Calculations on Pd₈SbP₂ in C2/m with optPBE-vdW yield a DOS within ~0.4 eV of EF of 0.424 states/eV per atom.